DFT results

DFT-PBEsol run on LaSbScTe (R3m) finished: electronic DOS in a window of about ±0.2 eV centered on the Fermi energy = 0.469 states/eV per atom, average v_F = 5.401 10⁵ m/s, Voigt–Reuss–Hill shear modulus = 33.05 GPa, Young's modulus (Voigt–Reuss–Hill average) = 84.60 GPa, elastic stiffness coefficient c11 = 106.2 GPa, elastic stiffness coefficient c12 = 33.82 GPa
DFT-r2SCAN run on A15 V3Pt (Pm-3n), -1.5% uniaxial strain along [110] (remark: without LO-TO splitting) finished: highest-frequency Γ mode without LO–TO splitting = 278 1/cm
r²SCAN-L run on C₃Ga₄ (R-3m) finished: hole eff. mass (directional harmonic avg.) = 0.352 m₀
DFT-PBEsol run on B₄Rh₂Ta (Immm), uniaxial [001] strain of +0.75% finished: electronic DOS in a window of about ±0.2 eV centered on the Fermi energy = 0.219 states/eV per atom, energy difference ΔE with respect to the unstrained lattice = 0.732 meV atom⁻¹, uniaxial stress (tension positive) = 3.376 GPa